Simulation summary

Formula  Symmetry  System  Theory  Wave-like tunneling fraction of the lattice thermal conductivity at 300 K from the Boltzmann transport equation in r2SCAN with the mass of one element altered [%]  4-phonon to total scattering rate ratio τ_4ph⁻¹/τ_tot⁻¹ for heat-carrying modes with one element's mass rescaled (phonon BTE, r2SCAN, 300 K) [%]  κ-weighted median phonon MFP at 300 K with mass substitution on one element (Boltzmann transport, r2SCAN meta-GGA) [nm]  r2SCAN phonon thermal conductivity in the a direction at 300 K from Boltzmann transport theory with one element's mass artificially altered [W m⁻¹ K⁻¹]  b-direction κph at 300 K from the Peierls–Boltzmann equation at the r²SCAN level, with one element assigned a different atomic mass [W m⁻¹ K⁻¹]  Phonon thermal conductivity in the c direction at 300 K from the BTE with r2SCAN force constants and one element assigned a different mass [W m⁻¹ K⁻¹]
KYGeS₄  P2₁, no. 4  temperature: 300, mass of: K, mass: 1.0  Boltzmann equation in r²SCAN, with K's mass set to 1  6.09  9.1  34.0  3.26  2.47  1.13